{"compound": "trigonal SnSi2Ge3", "space_group": "P3m1, trigonal", "method": "MACE-MPA-0 (machine-learned potential)", "lowest optical phonon at the zone centre (negative if imaginary) [cm⁻¹]": 55.92}
{"compound": "tetragonal PtNiSi", "space_group": "I-4m2, tetragonal", "method": "GGA-PBEsol", "lowest optical phonon at the zone centre (negative if imaginary) [cm⁻¹]": 205.2}
{"compound": "ScInN2", "space_group": "R-3m", "method": "MACE-MPA-0+D3(BJ) (machine-learned potential)", "lowest optical phonon at the zone centre (negative if imaginary) [cm⁻¹]": 92.47}
{"compound": "rhombohedral NiZnSe2", "space_group": "R-3m, rhombohedral", "method": "MACE-MPA-0 (machine-learned potential)", "lowest optical phonon at the zone centre (negative if imaginary) [cm⁻¹]": 64.33}